{"formula": "reaction CuI(g) → Cu(s) + 1/2 I2(g)", "xc": "CCSD(T) with measured sublimation enthalpies", "ΔH_298K for the reaction [eV]": -1.35}
{"formula": "SiF₃CH₃(a) → CH₃(a) + SiF₃(a), CoSi₂(110), Co/Si termination", "xc": "rev-vdW-DF2", "remark": "this method missed its lab check; DFT didn't follow the whole path", "reaction barrier measured from the adsorbed reactant [eV]": 0.98, "energy of the activated complex relative to the reactant in the gas phase [eV]": 0.69}
{"formula": "InP", "sg": "F-43m", "case": "In-site Ni impurity at the Lomer edge dislocation with P core, Burgers vector 1/2⟨110⟩, line along ⟨110⟩, glide plane (001), core structure: 5/7 ring, one defect per 16.7 Å of line", "xc": "dielectric-dependent r2SCAN hybrid on r2SCAN geometries", "remark": "the same calculation in r2SCAN missed its lab check in Si; includes the potential of a charged line, which depends on the cell; the crystal between the cell's cores is strongly sheared", "segregation energy to the dislocation for charge state -1, sign chosen so that positive means attraction [eV]": 0.83}
{"formula": "amorphous SiO2 with 1.4 free OH per nm²", "case": "top Si atom (originally bonded to 4 O) carrying 4 SCH3 (the surface has 4 H on its O atoms), 1.45 nm² cell", "xc": "r2SCAN+rVV10", "remark": "a state may be metastable; one patch of a glass that a learned potential made; the site is in a strained three-membered ring; the surface is metastable, as it has a lower form", "atomic charge of Si from Bader analysis [e]": 2.69, "total net charge on the ligands (Bader) [e]": -2.56, "outward displacement of the Si atom [Å]": 2.89, "number of bonds anchoring the silicon atom to the surface that remain": 0}
{"formula": "perovskite cell of 8 SrZrO₃ units with 2 of its zirconium atoms replaced by tin", "case": "one quasi-random cell, stress-free, space group P21/m, pseudocubic axes a ≤ b ≤ c", "xc": "PBEsol on r2SCAN+rVV10 geometries", "remark": "this method missed its lab check", "high-frequency dielectric constant along a": 4.54, "optical dielectric constant along the b axis": 4.57, "optical permittivity ε∞ along c": 4.57}
{"formula": "bare W(110) surface", "case": "N atom (in C2H6N; bonded to 2 C, and to 2 W of the surface; one of 2 alike) of the adsorbed product of the step Ti(NMe2)3* → Ti(NMe2)2* + NMe2* (earlier: Ti(NMe2)4 dissociates at its bond to NMe2), coverage 0.88 per nm²", "xc": "r2SCAN on r2SCAN+rVV10 geometries", "remark": "the product may have lower forms", "atoms-in-molecules (AIM) charge on N in the ground state [e]": -1.24, "final-state Bader charge of N, including the core-hole charge [e]": -1.20, "change in adsorbate Bader electron population from the ground state to the core-hole state (overestimates electron transfer)": 0.61}
{"formula": "gaseous SnH2(NH2)", "case": "name: amidodihydridotin", "xc": "binary-encounter-Bethe (BEB) theory on G0W0 levels//ωB97X-D3(BJ)", "remark": "not checked against measurements", "electron-impact TICS at 8 eV [Å²]": 0.0106, "electron-impact TICS at 10 eV [Å²]": 0.340, "electron-impact TICS at 12 eV [Å²]": 0.884, "electron-impact TICS at 15 eV [Å²]": 2.17, "electron-impact TICS at 20 eV [Å²]": 4.16, "electron-impact TICS at 30 eV [Å²]": 6.60}
{"formula": "non-polar orthorhombic (Pbcn) Hf0.5Zr0.5O2 with S on 1.56% of the anion sites", "case": "stress-free, one quasi-random Hf16Zr16O63S cell", "xc": "r2SCAN+rVV10", "volume/cation [Å³]": 36.87}